Crystal, Space group, System, Functional, C_Q(⁴³Ca) [MHz], Spin density integrated over the atom's Voronoi cell [electrons]
monoclinic HfO2, P21/c, "Ca on Hf's site next to W on Hf's site, charge -2, spin 1, about C1 symmetry, nucleus: Ca with 7 O at 2.20 to 2.42 Å, part of the defect, 3.29 Å from the atom with the most spin", PBEsol on HSE06 geometries, -1.81, 0.002